Computed values

We ran DD-r2SCAN on Ga on Si's site in 3C-SiC (F-43m) (net spin 1 μB at charge 0 and 0 μB at charge -1) (remark: from an extrapolated curve; such barriers missed their lab check, and real ones can be far lower) and found that its classical barrier to hole trapping by the defect in charge state -1, from configuration-coordinate curves is 0.04 eV and its Marcus-theory energy barrier to hole capture, initial charge -1 is 0.01 eV.
We ran DD-r2SCAN on N_O in HfZrO4 (No. 7) (on the O site with 1 Hf + 2 Zr neighbours at a mean 2.11 Å, net spin 0 μB at charge +3 and 1 μB at charge +2, in a metastable form at charge +2) (remark: it has rearranged away from the named sites; a lower electronic state was found; the carrier changes its orbital on the way; one vibration describes it poorly; the host also self-traps holes; such barriers missed their lab check, and real ones can be far lower) and found that its classical barrier to hole trapping by the defect in charge state +2, from configuration-coordinate curves is 0.11 eV and its Marcus-theory energy barrier to hole capture, initial charge +2 is 0.11 eV.
When the B_Si–Au_Si center in diamond cubic Si (net spin 1 μB at charge +1 and 2 μB at charge 0) is calculated with HSE06 (remark: the spin is unsure; from an extrapolated curve; such barriers missed their lab check, and real ones can be far lower), the electron capture barrier Eb (classical, CCD, initial charge state q = +1) is 1.80 eV and the classical barrier to hole trapping by the defect in charge state 0, from configuration-coordinate curves is 0.09 eV.
When Au on Al's site in alpha-Al2O3 (R-3c) (net spin 0 μB at charge +2 and 1 μB at charge +1) is calculated with DD-r2SCAN (remark: such barriers missed their lab check, and real ones can be far lower), the classical barrier to hole trapping by the defect in charge state +1, from configuration-coordinate curves is 0.32 eV and the Marcus-theory energy barrier to hole capture, initial charge +1 is 0.22 eV.
When Mg on Hf's site in HfO2 (Pca21) (net spin 0 μB at charge 0 and 1 μB at charge -1) is calculated with HISS (remark: one charge is never the lowest (negative U); the carrier changes its orbital on the way; one vibration describes it poorly; from an extrapolated curve; such barriers missed their lab check, and real ones can be far lower), the electron capture barrier Eb (classical, CCD, initial charge state q = 0) is 0.00 eV, the Marcus barrier height for electron trapping at the defect with charge 0 is 0.01 eV and the Marcus-theory energy barrier to hole capture, initial charge -1 is 0.25 eV.
When S on O's site next to interstitial H in beta-Ga2O3 (C2/m) (on the O site with 3 Ga neighbours at a mean 1.91 Å, net spin 0 μB at charge +3 and 1 μB at charge +2) is calculated with DD-r2SCAN (remark: a lower electronic state was found; one charge is never the lowest (negative U); the pair isn't bound at some charges; one vibration describes it poorly; from an extrapolated curve; such barriers missed their lab check, and real ones can be far lower), the electron capture barrier Eb (classical, CCD, initial charge state q = +3) is 0.02 eV and the Marcus barrier height for electron trapping at the defect with charge +3 is 0.00 eV.